Calculated properties

We ran rev-vdW-DF2 on a two-dimensional (2D) nanosheet of rhombohedral BN (3-layer) (remark: doubtful) and found that its VBM depth below vacuum is 6.04 eV.
We ran PBE on a (100)-oriented surface of tetragonal HfO2 (8.9 Å thick layer) and found that its VBM depth below vacuum is 5.00 eV.
We ran PBE+D3(BJ) on a two-dimensional (2D) nanosheet of ordered InSe0.75S0.25 (Cm) (1-layer) (remark: doubtful) and found that its VBM depth below vacuum is 6.13 eV.
When a two-dimensional (2D) nanosheet of ZrGeTe4 (Cmc2_1) (2-layer) is calculated with HSE06, the VBM depth below vacuum is 4.98 eV.
When a (11-20)-oriented surface of ZnCdNF (P3m1) (8.5 Å thick layer) is calculated with PBE, the VBM depth below vacuum is 4.62 eV.
When a (110) film of K2SiF6 (about 12 Å thick, with H for the outermost F) is calculated with PBE, the VBM depth below vacuum is 5.85 eV.
We ran MS2 on a (11-20)-oriented surface of AlBNP (P3m1) (11.1 Å thick layer) and found that its VBM depth below vacuum is 5.14 eV.
When a (0001)-oriented surface of β-Si3N4 (P6_3/m) (7.3 Å thick layer) is calculated with PBEsol, the VBM depth below vacuum is 5.82 eV.
When a (10-10)-oriented surface of wurtzite CdTe (P6_3mc) (16.2 Å thick layer) is calculated with PBE, the VBM depth below vacuum is 5.29 eV. Experiment gives CdTe (phase not stated) an ionisation energy of 5.78 eV (photothreshold).
When a (10-10)-oriented surface of GaInS3 (R32) (3.7 Å thick layer) is calculated with PBE, the VBM depth below vacuum is 6.29 eV.
We ran PBE+D3(BJ) on a (11-20)-oriented surface of CuPt-ordered Ga0.5Al0.5As (R3m) (10.0 Å thick layer) and found that its VBM depth below vacuum is 5.12 eV.
When a sheet of alpha-SnO (P4/nmm) (4 layers) is calculated with LDA, the VBM depth below vacuum is 4.25 eV. Experiment gives SnO (P4/nmm) an ionisation energy of 4.65 eV (film, p-type, measured in air, photoelectron spectroscopy in air).
When a (11-20)-oriented surface of Al3P2As (P3m1) (5.9 Å thick layer) is calculated with RPBE+D3, the VBM depth below vacuum is 5.41 eV.
We ran MS2 on a two-dimensional (2D) nanosheet of NbS2I2 and found that its VBM depth below vacuum is 5.74 eV.
When a (11-20)-oriented surface of 2H-Si (3.8 Å thick hydrogen-passivated film) is calculated with HSE06, the VBM depth below vacuum is 6.15 eV.
We ran PBE on the (11-20) surface of ScAlN2 (R3m) (8.2 Å film) and found that its VBM depth below vacuum is 4.16 eV.